Calculated properties

Formula; Symmetry; Case; Method; Remark; Result
Ti3Ta2CN4; P3m1, trigonal; -; GGA-PBEsol; -; "stiffness matrix element C13 110.0 GPa; stiffness matrix element C33 757.7 GPa; stiffness matrix element C44 51.69 GPa; highest spin moment of any atom 0.278 Bohr magnetons; Hill-averaged Poisson ratio 0.311; isotropic aggregate VP 7.020 km s⁻¹"
Ir2PdSi2; P4/mbm; -; LDA; -; average volume per atom 13.5 Å³/atom
GaV2C; R-3m, rhombohedral; -; MS-PBEl; -; "DOS within ~0.2 eV of EF 0.649 states/eV per atom; mean Fermi velocity ⟨vF⟩ 3.098 10⁵ m/s"
InB4PSb4; I-4; -; GGA-PBEsol; -; calculated energy band gap 0.69 eV
cristobalite-type aluminium phosphate; I-4, tetragonal; uniaxially strained by +0.75% along [100]; HSE06; doubtful: two programs disagree under PBEsol; longest P–neighbour distance in the first coordination sphere 1.519 Å
RbCsH2I4; I422, tetragonal; -; HSE06; -; calculated energy band gap 4.65 eV
Ga2PBi; I-42d, tetragonal; -; GGA-PBEsol; -; calculated energy band gap 0.00 eV
AuSr2Sb; Fm-3m, cubic; -; GGA-PBEsol; -; calculated energy band gap 0.49 eV
SrBa2As2; P-3m1, trigonal; -; HSE06; -; average volume per atom 36.5 Å³/atom
GaZr; P4/mmm, tetragonal; -; r²SCAN; -; formation enthalpy -0.58 eV atom⁻¹
Al2V3HfC2; P3m1, trigonal; -; GGA-PBEsol; -; average volume per atom 12.8 Å³/atom
Au2CuY; P4/mmm, tetragonal; -; HSE06; -; "DOS within ~0.2 eV of EF 0.469 states/eV per atom; mean Fermi velocity ⟨vF⟩ 7.289 10⁵ m/s"
GaCd2AgS4; I-42m, tetragonal; -; r2SCAN+D3(BJ)-ATM; -; CBM effective mass 0.16 m_0
TiSi2C3; P63mc; +2% uniaxial strain along [0001]; GGA-PBEsol; without LO-TO splitting; maximum zone-center phonon frequency (no LO-TO splitting) 827 cm^-1
Co2NiPt3Cu6; C2/m; -; r2SCAN+rVV10; doubtful: it includes the strain energy of another functional's geometry; formation enthalpy 0.02 eV atom⁻¹
TiGe3N4O2; P1, triclinic; -; HSE06; -; formation enthalpy -0.91 eV atom⁻¹